DFT results

1. NaPt3B (P6/mmm): PBEsol calculated E_gap 0.00 eV
2. hexagonal Pd2Ge (P-62m): revTPSS net magnetic moment μ 0.00 μ_B/atom
3. CoRu (Pmma): r2SCAN modulus of rigidity 132 GPa, Young's modulus 336 GPa
4. Sc4C5(2 0 1) slab (Pbam): r²SCAN+rVV10 E_vac − EF 2.97 eV
5. Y3InO (Pm-3m), (100) surface: RPBE adsorption energy of atomic hydrogen at the GGA-RPBE level -0.79 eV
6. SrBi3Fe3TiO12 (R3): r²SCAN+U bulk modulus B 117 GPa
7. Au4ZnIn2Sn3(0001) slab (P3m1): r2SCAN r²SCAN ΔE_ads(O) 0.478 eV, r2SCAN Ead(OOH) 3.21 eV, r2SCAN adsorption energy of O relative to that of OOH -2.73 eV
8. Cu2ZnIn2S5 (Cm), (010) surface: r2SCAN r²SCAN adsorption energy E_ads of molecularly adsorbed H2 -0.07 eV
9. Sr3Cu2Ge3 (Cmcm): r2SCAN volume 24.6 Å³/atom
10. iridium monoboride (P-6m2): PBEsol volume 10.6 Å³/atom
11. Ti4C2ON (R-3m): r2SCAN E_f -1.72 eV/atom
12. Zr3Co (P-3m1), (10-11) surface: r2SCAN E_vac − EF 3.67 eV